Calculated properties

Task: estimate the r²SCAN+rVV10 result for w-AlN:B with B at 4.17% of cation sites ((0001) film, +1% biaxial strain, one Al46B2N48 SQS).
Answer: mean Born effective charge of aluminum at right angles to the c axis 2.53 e, average Born effective charge of Al along the c axis 2.71 e, mean Born effective charge of boron at right angles to the c axis 2.42 e, average Born effective charge of B along the c axis 2.31 e, mean Born effective charge of nitrogen at right angles to the c axis -2.53 e and average Born effective charge of N along the c axis -2.69 e

Task: estimate the r²SCAN+rVV10 result for SiH4 adsorbed on Cu(100), with half a layer of Cl in fourfold hollows (c(2×2)) (associative (non-dissociative) adsorption at 0.99 nm⁻²) (remark: not checked against measurements).
Answer: Ead (negative values indicate attraction to the surface) -0.17 eV

Q: What does r²SCAN-D4//ωB97X-D3(BJ) give for gaseous CMe⁻ (triplet, anion of: methylcarbon) (remark: the singlet is spin-contaminated, so the true gap is probably about twice this)?
A: The singlet–triplet electronic energy gap (ES − ET) is 0.28 eV.

Q: What does transition-state theory on rev-vdW-DF2//r²SCAN+rVV10 give for the reaction [C5H7O2]* + HfCp2Cl2 → Cl* + [C5H7O2]Hf(C5H5)2Cl* (HfCp2Cl2 = dichlorobis(cyclopentadienyl)hafnium) at a full inhibitor layer of acetylacetone (enol) (bound by Hacac + OH* → C5H7O2* + H2O; 3.3 per nm²), less one molecule per cell, on amorphous HfO2 with 6.7 OH/nm² (1.19 nm² surface unit cell, gas-phase pressure of 10 Pa) (remark: not checked against measurements; one patch of a glass that a learned potential made; the product can fall back, so it assumes a further step that takes 1 s; with estimated vibrations)?
A: The log₁₀ of the net reaction rate per surface site (s⁻¹) at 150 °C, side reactions ignored is -15.3, the log₁₀ of the net reaction rate per surface site (s⁻¹) at 250 °C, side reactions ignored is -15.0 and the log₁₀ of the net reaction rate per surface site (s⁻¹) at 350 °C, side reactions ignored is -14.7.